First-principles data

the aqueous conversion of [Cu(C2H3O2)(H2O)] (linear, singlet, ligand bound by 1 carboxyl O) to [Cu(C2H3O2)(H2O)3] (tetrahedral, singlet, ligand bound by 1 carboxyl O), balanced by liquid water; ligand, in any protonation state: acetate by r²SCAN-D4/SMD//B3LYP-D4 with no outer waters (remark: not checked against measurements) → standard Gibbs energy change at 25 °C 28.2 kJ/mol
GeH4 → GeH3 + H (gas phase) by r²SCAN-D4//ωB97X-D3(BJ) (remark: not checked against measurements) → bond dissociation energy at 0 K 3.47 eV
ZnTe (F-43m, no. 216), Si interstitial by r²SCAN+rVV10 with HSE06 band edges (remark: a lower state may be missing; a further charge may be stable) → highest stable charge 2 e, lowest stable charge -2 e
a free-standing (101) film of 6 cation layers cut from tetragonal (P42/nmc) HfO2, indexed on a 3.6 × 3.6 × 5.2 Å cell, bare, doped with 1 Zr for Hf per 45 Å² cell, dopants in the second cation layer by r²SCAN on r²SCAN+rVV10 geometries (remark: the same calculation in r2SCAN+rVV10 missed its lab check; the doped film is only metastable; the doped film is only metastable with the dopants in the middle) → segregation energy from the film's middle (negative if favorable) 0.009 eV per Zr
HF on F-precovered Ir(211) (12.8 F/nm²), simulation cell of 1.09 nm² in the surface plane by RPBE//rev-vdW-DF2 (remark: the same calculation in rev-vdW-DF2 missed its lab check on clean surfaces; the layer rearranges into a higher form than its reference, and a lower one may exist; an adsorbed state may be short-lived; it binds differently on the clean surface) → change in adsorption energy from the clean surface (positive if weaker) 0.35 eV
an isolated pair of neutral W and Tl atoms, lowest electronic state found, spin-unrestricted by scalar-relativistic Hartree-Fock (remark: unlike r2SCAN's) → net number of unpaired spins (2.2 Å apart) 7, net number of unpaired spins (2.4 Å apart) 7, net number of unpaired spins (2.6 Å apart) 7
amorphous Al2O3 with 7.2 F per nm², surface Al atom (bonded to 2 F and 2 O, and to O of the adsorbate; 1.2 Å below the adsorbate-free surface's top heavy atom) beside adsorbed atomic O, coverage 0.90 per nm² by r²SCAN ΔSCF on r²SCAN+rVV10 geometries (remark: its lab check passed, but had no case like this; one small patch, and a learned potential made the glass; the surface is metastable, as it has a lower form; its calibration, in a metal, may not carry over; a bond of the surface opens) → core-level Al 2p3/2 binding energy (from the vacuum level of the adsorbate-free surface, calibrated to one measured line) 80.56 eV
the gas-phase dissociation InMe2(OiPr) → InMe(OiPr) + CH3 by CCSD(T)//ωB97X-D3(BJ) (remark: not checked against measurements) → bond dissociation energy at 0 K 2.66 eV
otherwise H-covered Ge(001)-2×1, reaction SbH3(g) → SbH2* + H* (dissociative adsorption) at the two atoms of one dimer (bare Ge and bare Ge), 2.56 nm² cell by transition-state theory on r²SCAN+rVV10 (remark: this method missed its lab check on barriers) → log10 of the rate of crossing the barrier in s⁻¹ (from the gas at 1 Torr, per free site, 300 °C) 4.1, log10 of the rate of crossing the barrier in s⁻¹ (from the gas at 1 Torr, per free site, 400 °C) 3.8, log10 of the rate of crossing the barrier in s⁻¹ (from the gas at 1 Torr, per free site, 500 °C) 3.6, log10 of the rate constant of crossing the barrier in s⁻¹ (from the adsorbed state, 300 °C) 8.4, log10 of the rate constant of crossing the barrier in s⁻¹ (from the adsorbed state, 400 °C) 9.0, log10 of the rate constant of crossing the barrier in s⁻¹ (from the adsorbed state, 500 °C) 9.3
Ta(CO)4* → Ta(CO)3* + CO* on Si-terminated TaSi2(10-12) by rev-vdW-DF2 (remark: this method puts whole depositions too far uphill; the surface itself rearranges) → reaction energy (each species adsorbed separately) -0.54 eV
H2Se adsorption complex on clean Ru(0001), adsorbed as the whole molecule, 0.99 per square nanometre by vdW-DF2 (remark: the same calculation in r2SCAN+rVV10 missed its lab check; at best metastable, as a reacted form is lower in r2SCAN+rVV10) → adsorption energy (negative if bound) -0.71 eV
amorphous mixed oxide of indium, gallium and zinc in the atomic proportions 1:1:2, Zn atom (bonded to 5 O; 3.70 Å from the defect) at an O vacancy holding one H (charge -1; as H on metal; the missing O was bonded to 1 In and 2 Zn; nearest metals Zn at 1.6 Å, Zn at 1.9 Å, In at 2.0 Å, Zn at 3.0 Å and Zn at 3.1 Å) by DFT-r2SCAN (remark: not checked against measurements; a learned potential made the glass; it may ionize in a larger cell; metals trap two of the electrons, and in HSE06 such forms are almost never as stable as charge +1; without the cell's charged background, about 0.2 eV higher per unit of positive charge; with the core hole its sign may differ) → initial-state Zn 1s binding-energy shift (relative to its element's mean in the defect-free film) 0.25 eV, initial-state Zn 1s binding-energy shift (relative to the same atom without the defect) -0.08 eV
(110)-oriented rock-salt MgO/BeO superlattice, 2/2 periodicity in cation planes, mechanically free, P1 space group, pseudocubic axes chosen so that a ≤ b by DFT (LDA) (remark: not checked against measurements; the rock-salt cell is probably only metastable) → mean polar displacement of Mg along a 0.000 Å, mean polar displacement of Mg along b 0.000 Å, mean polar displacement of Mg along c 0.112 Å, ionic polarization from formal charges 90.3 μC/cm²
ScHCl2* on Al/Sc-terminated Al3Sc(111) by RPBE//rev-vdW-DF2 (remark: the same calculation in rev-vdW-DF2 missed its lab check) → formation energy (against Sc(s), HCl(g) and H2(g)) -4.36 eV
a-HfO2 with an OH site density of 6.7 sites/nm², reaction [C2H3O2]* + HfCp2Cl2 → Cl* + [C2H3O2]Hf(C5H5)2Cl* (HfCp2Cl2 = dichlorobis(cyclopentadienyl)hafnium) at a full inhibitor layer of acetic acid (bound by AcOH + OH* → C2H3O2* + H2O; 6.7 per nm²), 1.19 nm² periodic slab, gas held at 10 Pa by transition-state theory on HSE06-D3(BJ)//r²SCAN+rVV10 (remark: not checked against measurements; a higher saddle may lie on the way; an unconfirmed saddle; in the adsorbed product the ligand only bridges to the surface; one patch of a glass that a learned potential made; with estimated vibrations) → log10 of the reverse rate constant in s⁻¹ (250 °C) 10.8
Ga2O3 bulk phase (C2/m), etch reaction 1/2 Ga2O3(s) + 3 CF3COOH(g) → Ga(CF3COO)3(g) + 1.5 H2O(g) by r²SCAN+rVV10 → overall reaction energy per atom removed 0.65 eV